Simulation summary

At the r²SCAN level, alpha-PbO2-type GeO2(011) surface shows a surface energy of 1.43 J/m².
At the r²SCAN level, the (001) surface of V2Cu (Immm) shows a surface energy of 2.29 J/m².
According to r²SCAN+rVV10, the (001) surface of GaSn2Sb (I-42d) has a surface energy of 0.68 J/m².
At the r²SCAN+rVV10 level, the (10-14) surface of MgTiN2 (R-3m) shows a surface energy of 1.44 J/m².